Simulation summary

1. NaBaAgSnS4 in I-4, neutral S vacancy, 32-atom cell, from the pure elements: PET-OMat-S (machine-learned potential) formation energy E_f 1.41 eV
2. Cd3Zn2Se2Te3 in R3m, (11-20) surface, 8.7 Å film: BEEF-vdW EA 4.23 eV
3. GeIr₃ in I4/mcm: r²SCAN+D3(BJ)-ATM density of states N(E) averaged over approximately EF ± 0.4 eV 0.566 states/eV per atom
4. Pt₃Ti₂Zn (100) surface in C2/m, 12.3 Å thick film: r²SCAN+rVV10 total magnetic moment per atom 0.10 μ_B/atom
5. ZrNi4P2 in P42/mnm, (001) surface, 5.3 Å film: GGA-PBEsol density of states N(E) averaged over approximately EF ± 0.2 eV 0.827 states/eV per atom
6. In₄MnRh₅ (101) surface in P4/mmm, 12.4 Å thick film: r²SCAN total magnetic moment per atom 0.48 μ_B/atom
7. MgNi₂O₅ in C222₁: HSE (remark: doubtful) computed largest energy gap near the Fermi level 1.086 eV
8. C₈GeSiTi₄W₂ in Cm: GGA-PBEsol density of states N(E) averaged over approximately EF ± 0.4 eV 0.310 states/eV per atom, frequency of the highest optical mode at Γ in the computed cell 737.5 cm^-1, ΔH_mix relative to Ti₂SiWC₄ (P3m1) and Ti₂GeWC₄ (P3m1) -1.376 meV/atom